{"formula": "amorphous Ru70Ta30 with one Ru atom replaced by La", "case": "average over sites", "xc": "r2SCAN", "remark": "this method missed its lab check; a learned potential made the glass; some hops differ from the host atom's; only 1 site gave a value; sites were chosen for an easy hop of the host's atom", "activation energy of the vacancy hop relative to that of Ru itself (difference in barriers minus vacancy binding) [eV]": -2.95}
{"formula": "amorphous Ru50Ta50 with one Ru atom replaced by Hf", "case": "average over sites", "xc": "PBEsol on r2SCAN geometries", "remark": "the same calculation in r2SCAN missed its lab check; a learned potential made the glass; only 1 site gave a value; sites were chosen for an easy hop of the host's atom", "activation energy of the vacancy hop relative to that of Ru itself (difference in barriers minus vacancy binding) [eV]": -0.93}